Simulation summary

We ran r2SCAN on ZnPbF6 [R-3] (+2% uniaxial strain along [1-100]) and found that its strain energy per atom is 0.495 meV atom⁻¹ and its applied uniaxial stress (σ > 0 for tension) is 0.559 GPa. When MgIrCuAl [F-43m, cubic] is calculated with MS2, the formation enthalpy is -0.39 eV atom⁻¹. When HfTaNiSi3 [Amm2] is calculated with SCAN, the electronic density of states near the Fermi level (within about 0.2 eV) is 0.469 states/eV per atom. When InAl3P3As [Pmm2, orthorhombic] (under 3 GPa pressure) is calculated with r2SCAN, the average volume per atom is 21.6 Å³ per atom.